Calculated properties

r2SCAN meta-GGA predicts that hexagonal Al₇CsSi₉Sn₂Th₆ (space group P-6m2) has a volume per atom of 23.2 Å3/atom.

r2SCAN+D4 gives β-Al2Te3 (space group P21/c) a density ρ of 4.31 g/cc and an energy relative to competing phases of -22 meV per atom. When Al2Te3 (hexagonal) is measured, the density is 4.5 g/cm³ (298 K).

r2SCAN meta-GGA predicts that tetragonal In₄Mo₃Pd₂₅ (space group P4mm) has a max. atomic moment of 0.94 μ_B, a saturation magnetization of 0.00 T, a magnitude of the spin polarisation P at the Fermi energy of 0.00 % and a ferromagnetic stabilization energy relative to the lowest competing magnetic order of -8 meV per magnetic atom.

r2SCAN+rVV10 gives tetragonal ordered Sn₀.₁Si₀.₉ (space group I-4m2) a bulk modulus B0 of 91 GPa.

r2SCAN meta-GGA gives hexagonal Cs₂O₉Ti₃Zr (space group P6₃/m) a heat of formation of -3.16 eV atom⁻¹.

r2SCAN meta-GGA gives the (02-21) trigonal CoMnTe₂ surface (space group P-3m1) a work function Φ of 4.75 eV.

r2SCAN meta-GGA predicts that Fe23B6 (space group Cmmm) has a net magnetic moment μ of 1.96 μ_B/atom.

r2SCAN meta-GGA predicts that tetragonal As₂BFe₄ (space group I4/mcm) has a volume per atom of 12.2 Å3/atom.

r2SCAN meta-GGA gives tetragonal C₁₉Hf₂₆N₁₃Ta₄W₂ (space group P4/mmm) a heat of formation of -1.34 eV atom⁻¹.

r2SCAN meta-GGA gives orthorhombic La₃Os (space group Pnma) a heat of formation of -0.17 eV atom⁻¹.

GGA-PBEsol gives tetragonal BaGeRuZr₂ (space group P4/nmm) a bulk modulus B0 of 26 GPa.

HSE06 hybrid DFT predicts that CaGe2O5 (space group Pbcn) has a theoretical direct gap Eg^dir of 4.36 eV.